Ga4Al3As7 (space group No. 160) by PET-MAD-S 1.6 (machine-learned potential) → lowest zone-center optical phonon frequency (negative if imaginary) 35.22 1/cm